Computed values

We ran HSE06 on r2SCAN geometries on an O atom (neighbours Ga at 1.85 Å (which has 4 O), Ga at 1.88 Å (5 O), In at 2.27 Å (4 O); 2.61 Å from the defect) at an O vacancy (charge +1; the missing O was bonded to 2 In, 1 Ga and 1 Zn; nearest metals In at 2.0 Å, Zn at 2.2 Å, Ga at 2.3 Å, In at 2.8 Å and Zn at 3.2 Å) in amorphous InGaZnO4 (remark: not checked against measurements; a learned potential made the glass; it may ionize in a larger cell; this form is never the stable one in HSE06) and found that its isotropic ¹⁷O hyperfine coupling is -86.0 MHz, its principal ¹⁷O hyperfine value (smallest in size) is -79.3 MHz, its principal ¹⁷O hyperfine value (middle in size) is -79.7 MHz and its principal ¹⁷O hyperfine value (largest in size) is -99.1 MHz.